Simulation summary

Q: What does r²SCAN+rVV10, harmonic give for Pb₈Tb₁₈I₁₈Cl in P3̄m1 (element: Cl)?
A: The one-dimensional root-mean-square displacement of chlorine at 298 K from r2SCAN is 0.132 Å.